Computed values

amorphous HfO₂ with 6.7×10¹⁴ OH/cm², (ethylcyclopentadienyl)(pyrrolyl)ruthenium adsorbed, 1.19 nm² periodic slab model by HSE06-D3(BJ)//r2SCAN+rVV10 (remark: not checked against measurements; one patch of a glass that a learned potential made) -> non-dissociative adsorption energy (negative if bound) -2.12 eV
amorphous SiO₂ with 4.1×10¹⁴ OH/cm², bis(cyclopentadienyl)cobalt adsorbed on a full inhibitor layer of acetic acid (bound by AcOH + OH* → C2H3O2* + H2O; 3.4 per nm²), less one molecule per cell,, 1.45 nm² periodic slab model by rev-vdW-DF2//r2SCAN+rVV10 (remark: not checked against measurements; one patch of a glass that a learned potential made; the slab has a lower form) -> non-dissociative adsorption energy (negative if bound) -0.57 eV
clean TiSi₂(001) with the C54 structure, 3-hexyne adsorbed, 1.57 nm² periodic slab model by r2SCAN+rVV10 (remark: not checked against measurements; the adsorbed molecule has a nearly broken bond; the slab has a lower form) -> non-dissociative adsorption energy (negative if bound) -3.01 eV
bare Ru(0001) slab, tetrakis(dimethylamido)titanium adsorbed on a full inhibitor layer of aniline (bound by aniline → C6H6N* + ½ H2; 1.9 per nm²), less one molecule per cell,, 1.57 nm² periodic slab model by rev-vdW-DF2//r2SCAN+rVV10 (remark: not checked against measurements) -> non-dissociative adsorption energy (negative if bound) -2.10 eV